DFT results

Au2Nb in P6/mmm, single-crystalline, (11-20) top surface, in-plane current with I ⟂ [0001], specularity parameter p = 0 at all surfaces
functional: PBEsol + a Boltzmann size-effect model
remark: not checked against measurements; its bulk resistivity comes from a calculation that missed its lab check; the phonons aren't converged; the lattice has imaginary phonons at 295 K in one or more functionals
square-wire resistivity at 295 K (5 nm wide): 79.3 μΩ cm
square-wire resistivity at 295 K (10 nm wide): 51.7 μΩ cm
square-wire resistivity at 295 K (20 nm wide): 37.5 μΩ cm

amorphous Ga-Zn-O with Ga:Zn = 2:1, O atom (bonded to 2 Ga and 1 Zn; 2.38 Å from the defect) at an O vacancy holding two H (charge 0; as two H on metals; the missing O was bonded to 3 Ga; nearest metals Ga at 1.6 Å, Ga at 2.2 Å, Ga at 3.1 Å, Zn at 3.2 Å and Ga at 3.3 Å)
functional: r2SCAN
remark: not checked against measurements; a learned potential made the glass; with the core hole its sign may differ
initial-state O 1s binding-energy shift (relative to its element's mean in the defect-free film): -0.02 eV
initial-state O 1s binding-energy shift (relative to the same atom without the defect): 0.30 eV

AlN in P6_3mc, antimony on an aluminum site at an I2-type (0001) stacking fault, q = 0
functional: r2SCAN
remark: not checked against measurements; a lower structure may be missing
segregation energy (on the site nearest the fault plane, negative if bound): -0.449 eV
change in the fault energy per 1% of sites (estimated for a dilute random solution): -4.7 mJ/m²

homogeneous gas reaction RhF6 + H → RhF5 + HF (abstraction by H)
functional: ωB97M-V//ωB97X-D3(BJ)
remark: this method missed its lab check on transition metals' reaction enthalpies
reaction enthalpy at 298 K: -413.1 kJ/mol
Gibbs energy of reaction at 100 °C and 1 bar: -437.1 kJ/mol
Gibbs energy of reaction at 200 °C and 1 bar: -443.2 kJ/mol
Gibbs energy of reaction at 300 °C and 1 bar: -449.0 kJ/mol
Gibbs energy of reaction at 400 °C and 1 bar: -454.5 kJ/mol

the gas-phase reaction GaMe(OMe)2 → Ga(OMe)2 + Me
functional: a collision-limit estimate on CCSD(T)//PBE0-D3(BJ)
remark: not checked against measurements
log10 of an upper bound on the high-pressure rate constant in s⁻¹ (200 °C): -17.9
log10 of an upper bound on the high-pressure rate constant in s⁻¹ (300 °C): -11.6
log10 of an upper bound on the high-pressure rate constant in s⁻¹ (400 °C): -7.2

ZrHfO4 in Pc, defect pair of a native O interstitial and a native O interstitial (O_{i}–O_{i}), polar orthorhombic phase, Hf and Zr in alternate (001) planes, charge -1, spin 1/2, about C1 symmetry, nucleus: Hf with 7 O at 2.06 to 2.24 Å, 2.06 Å from the atom with the most spin
functional: PBEsol on HSE06 geometries
remark: this charge is never the stable one
net spin on the atom (in its Voronoi cell): -0.006 electrons

amorphous Al2O3 with 7.2 OH/nm², tricarbonyl(cycloheptatriene)molybdenum adsorbed on a full inhibitor layer of bis(dimethylamino)dimethylsilane (bound by SiMe2(NMe2)2 + H* → SiC4H12N* + C2H7N; 1.8 per nm²), supercell area of 1.11 nm²
functional: rev-vdW-DF2//r²SCAN+rVV10
remark: not checked against measurements; one patch of a glass that a learned potential made; the slab has a lower form
molecular adsorption energy (negative if bound): -0.60 eV

Si-O bond breaking by OH⁻(aq) in SiO2 modeled as a SiF3-OSiH3 cluster, with 3 extra explicit water molecules and 1 M etchant, via an associative route
functional: ωB97M-V/C-PCM//B3LYP-D4
remark: this method missed its lab check; the change with temperature is unreliable
log10 of the Eyring rate per bond in s⁻¹ (80 °C, 1 mol/L of etchant): 2.7

N_O in amorphous In-Ga-Zn-O (In:Ga:Zn = 2:1:2), where the host O had bonds of 1.97 Å to Zn and 2.04 and 2.09 Å to In, Fermi level at the bottom of the conduction band, with respect to 1/2 N2 and 1/2 O2
functional: r2SCAN
remark: a learned potential made the glass; not checked against measurements, and a related check on crystals missed; one site in one model
formation energy (charge +1): 5.08 eV

gaseous HfCl(OMe)3⁻, doublet, anion of: chlorotrimethoxohafnium
functional: ωB97X-D3(BJ)
remark: the ion is at best metastable
largest O-Hf-O angle: 158 degrees

Al0.67Sc0.33N in the sodium chloride structure with Ca occupying 6.25% of the cation positions and 2.08% of the N positions left vacant to balance the charge, no applied stress, one SQS realization with cell contents Al29Sc16Ca3N47
functional: LDA
remark: the same calculation in r2SCAN+rVV10 missed its lab check
energy relative to the wurtzite phase: 7.1 meV per formula unit

dissociative ionization of gaseous LaFCl2 into LaCl2 + F⁺ + 2 e⁻ by electron impact
functional: CCSD(T)//ωB97X-D3(BJ)
remark: not checked against measurements
thermochemical threshold energy at 0 K: 24.13 eV

amorphous HfO2 on monolayer WSe2, mean line of the regular W atoms inside the monolayer WSe2 in a stack
functional: PBEsol ΔSCF on HSE06+D3(BJ) geometries
remark: one small model of the interface
core-level W 4f7/2 binding energy (from the valence band maximum of monolayer WSe2, calibrated to one measured line): 31.54 eV

organosilicate glass (SiCOH) with 25% of its bridges as Si-CH2-Si (Si32C16O48H32 model), one Ne atom, most favorable site in one cell, center to nearest glass atom 2.53 Å before insertion, shortest contact after insertion 2.58 Å for Ne–H
functional: PBE0-D3(BJ) on r²SCAN+rVV10 geometries
remark: not checked against measurements; the glass is a bond-switching model
solution energy (from the free gas, negative if bound): -0.08 eV

decomposition of surface-bound CO2 to surface-bound CO and O on Mo(110) with 5.3 coadsorbed C atoms per nm², A = 1.12 nm²
functional: rev-vdW-DF2
remark: this method missed its lab check on clean surfaces' barriers; the layer has a lower arrangement that the search missed; the surface itself rearranges
energy of the transition state less that on the clean surface, both relative to the gas: -0.35 eV

wurtzite ZnO in P63mc, vacancy of Zn, charge 0, spin 1, about Cs symmetry, nucleus: O with 4 Zn at 1.96 to 1.98 Å, 3.02 Å from the atom with the most spin, mean of 2 alike
functional: HSE06
isotropic ¹⁷O hyperfine coupling a: -1.78 MHz
axial ¹⁷O hyperfine coupling b (A∥ = a + 2b): -2.66 MHz
quadrupole coupling eQVzz/h of ¹⁷O: -0.50 MHz
field-gradient asymmetry η: 0.32
net spin on the atom (in its Voronoi cell): 0.028 electrons
net s spin on the atom (in its PAW sphere): 0.001 electrons

zinc blende GaAs, I-for-As substitution (I_{As}), q = +2, defect density 1×10²⁰ cm⁻³, RTA at 300 K, without phonon-carrier scattering
functional: r²SCAN + T-matrix and Boltzmann transport
remark: this method missed its lab check on dopants that give free carriers; the defect's scattering is probably a little low
phonon frequency (below which 50% of the heat is carried): 1.3 THz
phonon mean free path (below which 50% of the heat is carried): 220 nm

amorphous HfO2 capacitor with Ti3AlC(001) electrodes, Al atom (bonded to 8 Ti at 2.65 to 2.92 Å; in the electrode's outer plane) in a stack
functional: PBEsol ΔSCF on r²SCAN geometries
remark: atoms' shifts narrowly missed their lab check; one small model of the interface; the stack's own moments are left out
core-level Al 2p binding energy (from the Fermi level, calibrated to one measured line): 72.13 eV

amorphous In-Zn-O with In:Zn = 1:3, O atom (of a hydroxyl; neighbours Zn at 1.98 Å (which has 4 O), In at 2.17 Å (5 O), Zn at 2.33 Å (5 O); H at 0.996 Å; 1.0 Å from the defect) at interstitial H (charge +1; as a hydroxyl; nearest metals Zn at 2.5 Å, In at 2.6 Å, Zn at 2.6 Å, Zn at 2.6 Å and Zn at 2.6 Å), 1 eV smearing, energy calibration from the experimental ZnO peak position
functional: r²SCAN with half a core hole
remark: not checked against measurements; a learned potential made the glass
peak cross-section of the O K-edge absorption (1st of 2 peaks): 1.07 Mb
peak cross-section of the O K-edge absorption (2nd of 2 peaks): 1.54 Mb

amorphous SiO2 with a surface OH density of 4.1 nm⁻², reaction O-H* + WF6 → O-WF5* + HF (first ligand exchange), simulation cell of area 1.45 nm²
functional: r²SCAN+rVV10
remark: one patch of a glass that a learned potential made
length of the new W-O bond in the product: 1.87 Å

Cl_O defect in a-In-Zn-O (In/Zn = 1/1), at an O site originally bonded to Zn at 1.96 Å, In at 2.09 Å, In at 2.14 Å, Zn at 2.22 Å, Fermi level at the conduction band minimum, against ½Cl2 and ½O2
functional: HSE06 (relaxed in HSE06)
remark: a learned potential made the glass; not checked against measurements; one site in one model
formation energy (charge +1): 0.95 eV

reaction of [Hf(OH)4(H2O)2] with H2NSO3⁻ and H⁺ in water to give [Hf(H2NSO3)(OH)3(H2O)2] and H2O, ligand, in any protonation state: sulfamate
functional: LC-ωPBE-D3(BJ)/SMD//B3LYP-D4 with no outer waters and a literature proton hydration energy
remark: not checked against measurements, and ωB97M-V/SMD's mean absolute error on binding constants is 8.1 log units
log10 of the equilibrium constant at 25 °C: 7.8

CoSi in P2_13, F-for-Si substitution (F_{Si})
functional: RPBE
remark: not checked against measurements; it's magnetic in only some functionals
formation energy relative to that of F's most stable site (extreme Co-rich limit, where a native defect costs no energy): 0.00 eV
formation energy relative to that of F's most stable site (extreme Si-rich limit, where a native defect costs no energy): 2.39 eV
formation energy relative to that of F's most stable site (chemical potentials midway between their two extremes): 0.66 eV

O vacancy near the interface of a HfO2 and SiO2 bilayer on Si(001), HfO2 outermost, 2.1 Å into the amorphous SiO2 from interface 2, the first interface of SiO2 with HfO2, at a site bonded to 2 Si
functional: HSE06
remark: one site in one model; shallow levels aren't counted
stable charge across the gap of Si: 0.00 e

dissociative ionization of gaseous PtBr3 into PtBr2 + Br⁺ + 2 e⁻ by electron impact
functional: PBE0-D3(BJ)//ωB97X-D3(BJ)
remark: not checked against measurements
thermochemical threshold energy at 0 K: 13.38 eV

SiO2 on the polar faces of 4H-SiC (model 2), C atom (bonded to 3 Si at 1.79 to 1.80 Å; 0.0 Å from the defect's centre; 0.8 Å into the 4H-SiC from the interface at the C face (000-1) of 4H-SiC) at a C dangling bond (backed by three Si) (charge -1; 0.8 Å into the 4H-SiC from the interface at the C face (000-1) of 4H-SiC) in a stack
functional: HSE06 ΔSCF
remark: atoms' shifts narrowly missed their lab check; one small model of the interface
core-level C 1s binding-energy shift (relative to the mean line inside the 4H-SiC without the defect): -1.99 eV

C in Fd-3m, defect pair of interstitial H and interstitial H (H_{i}–H_{i}), charge 0, C3v symmetry, local vibrational mode: the 3rd highest of 3, a bend or wag of H across its bond to C, 2-fold degenerate
functional: RPBE at r²SCAN's lattice
harmonic wavenumber: 1843 cm-1

Si0.5Ge0.5(100)-(2×1), with one F on each dimer atom, etch step (*Si)2GeF2 + F(g) → (*Si)GeF3 + *Si• (F• breaking the Ge-Si back bond, from the Ge side; once the site has reacted with 1 F2), at a site where one Ge atom starts bonded to F at 1.72, F at 1.77, Si at 2.39, Si at 2.40 Å, 1.22 nm² cell
functional: r²SCAN+rVV10
remark: one random arrangement of the alloy; the etchant has already bound at the start; the saddle may be that of another motion
Ge-F distance at the transition state (a bond that the reaction forms): 2.16 Å
Ge-Si distance at the transition state (a bond that the reaction breaks): 2.54 Å
lower bound on the transition state's imaginary frequency: 253 cm-1

h-BN, As-for-B substitution (As_{B})
functional: HSE06
remark: a charge may not be stable; the host's gap may be too narrow
transition level above valence band (+2/+1): 0.62 eV
transition level below conduction band (+2/+1): 4.89 eV
transition level above valence band (+1/0): 0.85 eV
transition level below conduction band (+1/0): 4.66 eV

Mg3CdTe4 in P-43m, Mn on Cd's site, an ordered alloy
functional: DD-RSH-CAM
remark: this method missed its lab check
only stable charge: 0.00 e

monoclinic HfO2 in P2_1/c, missing O atom (V_{O}), charge +1, spin 1/2, on the O site with 3 Hf at a mean 2.08 Å, about C1 symmetry, nucleus: O with 4 Hf at 2.11 to 2.29 Å, 6.03 Å from the atom with the most spin
functional: HSE06
net p spin on the atom (in its PAW sphere): 0.007 electrons

amorphous In-Ga-Zn oxide (In:Ga:Zn = 1:4:1), O atom (bonded to 3 Ga at 1.85 to 1.92 Å), defect-free, quenched sample 1
functional: HSE06 on r²SCAN geometries
remark: such values missed their lab check; a learned potential made the glass
quadrupole coupling C_Q of ¹⁷O: 6.03 MHz